Calculated properties

Compound; Case; Method; Remark; Result
glassy InGaZnO4; reaction Ga-O + H2O → Ga-OH + H-O of one molecule with one Ga-O bond, at a 1.87 Å Ga–O bond taken as representative, attacked Ga coordinated to 5 O, leaving O to 1 Ga, 2 Zn and 1 In at angles of 103°, 106° and 131° to the bond; r²SCAN+rVV10; "a learned potential made the glass; other bonds change too"; zero-point correction to the energy of the molecule beside the bond before it reacts (relative to the free gas and the empty glass) 0.09 eV
glassy SrTiO3; reaction Sr-O + NH3 → Sr-NH2 + H-O of one molecule with one Sr-O bond, a 2.61-Å bond chosen so that the product is low in energy, with 8 O on the attacked Sr and 1 Ti plus 3 Sr on the leaving O at 87°, 104° and 159° to the bond; r²SCAN+rVV10; "a learned potential made the glass; other bonds change too"; zero-point correction to the energy of the molecule beside the bond before it reacts (relative to the free gas and the empty glass) 0.15 eV
glassy Zn2SiO4; reaction Zn-O + H2 → Zn-H + H-O of one molecule with one Zn-O bond, one reaction site selected for a low transition state, bond length 3.36 Å, 3 O on the attacked Zn, 1 Si and 2 Zn on the leaving O, angles to that bond at O of 65°, 113° and 139°; r²SCAN+rVV10; "a learned potential made the glass; other bonds change too; counted from a lower form of the glass"; zero-point correction to the energy of the molecule beside the bond before it reacts (relative to the free gas and the empty glass) 0.10 eV
glassy HfAl2O5; reaction Hf-O + H2 → Hf-H + H-O of one molecule with one Hf-O bond, site picked for a low product: 2.07 Å bond, attacked Hf coordinated by 7 O, leaving O coordinated by 2 Al and 1 Hf at 103°, 104° to the bond; r²SCAN+rVV10; a learned potential made the glass; zero-point correction to the energy of the molecule beside the bond before it reacts (relative to the free gas and the empty glass) 0.15 eV
glassy Na2Si2O5; reaction Na-O + H2 → Na-H + H-O of one molecule with one Na-O bond, at a representative 2.23 Å Na–O bond, with the attacked Na coordinated by 5 O, and the leaving O by 1 Si and 3 Na at 97°, 97° and 134° to that bond; r²SCAN+rVV10; a learned potential made the glass; zero-point correction to the energy of the molecule beside the bond before it reacts (relative to the free gas and the empty glass) 0.13 eV
BPSG (Si28B6P4O75 model, Si:B:P = 14:3:2); reaction Si-O + H2S → Si-SH + H-O of one molecule with one Si-O bond, site selected as typical, Si–O distance 1.61 Å, first shell of 4 O for the attacked Si and 2 Si for the leaving O, Si–O–Si = 150°; r²SCAN+rVV10; the glass is a bond-switching model; "zero-point correction to the energy of the molecule beside the bond before it reacts (relative to the free gas and the empty glass) 0.06 eV; zero-point correction to the transition-state energy (relative to the free gas and the empty glass) 0.07 eV; zero-point correction to the reaction energy (from the free gas and the empty glass) 0.14 eV"
glassy Ta2O5; reaction Ta-O + H2S → Ta-SH + H-O of one molecule with one Ta-O bond, for one 1.94 Å Ta–O bond selected for low product energy, attacked Ta coordinated by 6 O, leaving O by 2 Ta, Ta–O–Ta angle 133°; r²SCAN+rVV10; "a learned potential made the glass; other bonds change too"; zero-point correction to the energy of the molecule beside the bond before it reacts (relative to the free gas and the empty glass) 0.09 eV
a-Si:H with C_H = 10 at.% (simulation cell: H12Si108); reaction Si-H + HBr → Si-Br + H2 of one molecule with one Si-H bond, reacting bond 1.49 Å long, chosen for a low transition-state energy, attacked atom Si bonded to H (1.49 Å) and three Si (2.32, 2.32, 2.35 Å), leaving atom H bonded to 1 Si; r²SCAN+rVV10; "a learned potential made the glass; some cells of the glass have a lower form"; "zero-point correction to the energy of the molecule beside the bond before it reacts (relative to the free gas and the empty glass) 0.03 eV; zero-point correction to the reaction energy (from the free gas and the empty glass, with the by-product removed to the gas) -0.08 eV"